GGA-PBEsol gives the (010) surface of CoCuSi2 [Pmc21] (5.7 Å film) a surface energy of 1.86 J/m².

PBEsol+D3 gives wurtzite zinc oxide (10$\bar{1}$0) (film 8.5 angstroms in thickness) (remark: doubtful: it includes the strain energy of another functional's geometry) a surface energy of 1.38 J/m².

GGA-PBE predicts that the (110) surface of B20 NiSi [P213] (9.5 Å film) (remark: doubtful: it includes the strain energy of another functional's geometry) has a surface energy of 0.89 J/m².

PET-OMAD-S (machine-learned potential) predicts that NiAs-type zirconium monotelluride (10$\bar{1}$0) (film 6.4 angstroms in thickness) has a surface energy of 0.63 J/m².